Computed values

Q: What does r²SCAN give for barium zirconium borate [No. 148]?
A: The hole self-trapping energy is 0.75 eV and the depth of the self-trapped hole's level is 2.02 eV.